Calculated properties

gas-phase ligand exchange Ru(acac)2(CO)2 + SiH2Cl2 → Ru(acac)Cl(CO)2 + SiH2ClOC(CH3)(CHC(CH3)(O)), acac: acetylacetonate by ωB97X-D3(BJ) → reaction entropy change ΔS at 298 K and a pressure of 1 bar 38.0 J/(mol K), ΔZPE_rxn -0.3 kJ mol⁻¹